Rb₃PrAc₂S₆ in No. 12 | r2SCAN+rVV10 shifted to the HSE06 gap | refractive index at 589 nm (at 33° from c) 2.10 | refractive index at 589 nm (along b) 2.22 | refractive index at 589 nm (at 50° from a) 2.22